Computed values

crystal; symmetry; functional; remark; average volume per atom [A^3/atom]
Y5Sc3As7P; R3m; PET-OMAD-S (machine-learned potential); -; 22.1
PtNiGa; C2/m; DFT (r2SCAN); -; 13.3
Ta6Ir5Ru3Al2; I4mm; DFT (r2SCAN); -; 15.3
Cd3Zn2S2Te3; Imm2; DFT (r2SCAN); -; 28.3
ordered In0.75Al0.25P; R-3m; DFT (r2SCAN); -; 19.6
La2SnGe2; P4/mbm; DFT-PBEsol; -; 25.4
Hf3TaS2TeSe5; Pm; rVV10; -; 25.1
Fr4HgP2; C2/m; DFT-PBEsol; doubtful: it relaxed to a cell whose proportions differ from the given one's by over 8%; 44.7
Fe2PtAl3; P4/mmm; DFT-PBEsol; -; 12.3
IrB3; P-6m2; SG4; -; 8.4
Mn2FePdCoNi; I4mm; DFT-PBEsol; -; 12.2
ordered In0.6Ga0.4P0.6Sb0.4; F222; PET-OMat-S (machine-learned potential); -; 27.8